compound, space group, system, functional, remark, result
Ba3 Ga2 Pd2(100) surface, Immm, thickness t = 6.5 Å, WC, -, N(E) within ~0.2 eV of EF 0.751 states/eV per atom
Cu2 Ni1 Rh1(010) surface, C2/m, thickness t = 5.1 Å, DFT-r2SCAN, -, N(E) within ~0.2 eV of EF 0.947 states/eV per atom; degree of spin polarisation around EF -57.86 %; max. atomic spin moment ms 1.004 μB
Bi4 S1 Y5(110) surface, I4/m, thickness t = 20.4 Å, DFT-PBEsol, -, N(E) within ~0.2 eV of EF 0.306 states/eV per atom
Ag1 Au1 Zr2, P4/mmm, -, HSEsol+SOC, -, N(E) within ~0.2 eV of EF 0.929 states/eV per atom; ⟨vF⟩ 5.260 10⁵ m/s
FeB-type zirconium monosilicide, -, -, DFT-PBEsol, -, N(E) within ~0.2 eV of EF 0.260 states/eV per atom
Au4Cu, I4/mmm, -, DFT-r2SCAN, -, N(E) within ~0.2 eV of EF 0.263 states/eV per atom
Zr6MoRh, I4/mmm, "(100) surface, 11.6 Å film", BEEF-vdW, -, N(E) within ~0.2 eV of EF 1.182 states/eV per atom
Sb2 Sn1 Zn2(100) surface, I4cm, thickness t = 4.2 Å, BLYP, doubtful, N(E) within ~0.2 eV of EF 0.389 states/eV per atom
Bi1 Hf1 Zr1(001) surface, Pnma, thickness t = 14.2 Å, BLYP, -, N(E) within ~0.2 eV of EF 0.938 states/eV per atom
Al2 Co1 Ni2, -, "(001) slab, slab thickness of about 7 Å, surface indexed in the ordered cell", BLYP, -, N(E) within ~0.2 eV of EF 0.685 states/eV per atom
Ca1 Sr5, P4/mmm, -, DFT-HSE06, -, N(E) within ~0.2 eV of EF 1.189 states/eV per atom
Sr3Au2Sn2, C2/m, "(001) surface, 15.1 Å film", DFT-PBEsol, -, N(E) within ~0.2 eV of EF 0.824 states/eV per atom
Ir6 Nb1 Ti5(001) surface, Immm, thickness t = 12.2 Å, DFT-PBEsol, -, N(E) within ~0.2 eV of EF 0.928 states/eV per atom
Fe1 Ir4 Ru4, I4/mmm, -, DFT-r2SCAN, -, N(E) within ~0.2 eV of EF 0.962 states/eV per atom; degree of spin polarisation around EF -17.23 %; max. atomic spin moment ms 3.005 μB
Rh5Cu, P4/mmm, -, DFT (LDA), -, N(E) within ~0.2 eV of EF 1.339 states/eV per atom
Nb1 P1 Ta2(010) surface, Cmcm, thickness t = 4.8 Å, DFT-PBEsol, -, N(E) within ~0.2 eV of EF 1.157 states/eV per atom
Ce1 Ge2 Ir2, P4/nmm, -, SOGGA, -, N(E) within ~0.2 eV of EF 0.957 states/eV per atom; degree of spin polarisation around EF 29.17 %; max. atomic spin moment ms 0.401 μB
Ca2PdIn, P4/mmm, "(110) surface, 5.0 Å film", DFT (LDA), -, N(E) within ~0.2 eV of EF 0.522 states/eV per atom
Ca4 S3, R-3m, -, N12, -, N(E) within ~0.2 eV of EF 0.211 states/eV per atom
Al1 Sb1 Ti4, -, "(110) slab, slab thickness of about 10 Å, surface indexed in the ordered cell", DFT-PBEsol, -, N(E) within ~0.2 eV of EF 1.321 states/eV per atom
rhombohedral Ni3Se2, R32, "(0001) surface, 19.0 Å film", DFT-HSE06, -, N(E) within ~0.2 eV of EF 0.390 states/eV per atom
Zr4NbZn5, P4/mmm, "(110) surface, 7.1 Å film", r2SCAN+SOC, -, N(E) within ~0.2 eV of EF 0.947 states/eV per atom
Y1 Zn6 Zr5(001) surface, Immm, thickness t = 14.1 Å, HISS, -, N(E) within ~0.2 eV of EF 0.481 states/eV per atom
MoCS, Cmc21, "(010) surface, 10.1 Å film", DFT-PBEsol, -, N(E) within ~0.2 eV of EF 0.319 states/eV per atom
C5 Ta3 Ti1 V1, I4mm, -, DFT-r2SCAN, -, N(E) within ~0.2 eV of EF 0.388 states/eV per atom
Ag1 Au2 Cu2 Pd2(001) surface, C2/m, thickness t = 17.7 Å, DFT-HSE06, -, N(E) within ~0.2 eV of EF 0.220 states/eV per atom
Ru1 Ti3(110) surface, Fm-3m, thickness t = 6.6 Å, DFT-r2SCAN, -, N(E) within ~0.2 eV of EF 0.916 states/eV per atom; degree of spin polarisation around EF 1.31 %; max. atomic spin moment ms 1.263 μB
Rh2 Ta1(001) surface, I41/amd, thickness t = 17.9 Å, DFT-HSE06, -, N(E) within ~0.2 eV of EF 0.357 states/eV per atom
Rh2 W1(101) surface, I41/amd, thickness t = 7.6 Å, DFT (LDA), -, N(E) within ~0.2 eV of EF 0.928 states/eV per atom
Pt3Ag2, I4/mmm, "(001) surface, 10.1 Å film", GAM, -, N(E) within ~0.2 eV of EF 1.213 states/eV per atom
half-Heusler TiNiSb(110) surface, -, thickness t = 10.4 Å, v2-sregTM, -, N(E) within ~0.2 eV of EF 0.624 states/eV per atom
Mo4 V1 W8(10-11) surface, R-3m, thickness t = 7.6 Å, GAM, -, N(E) within ~0.2 eV of EF 0.936 states/eV per atom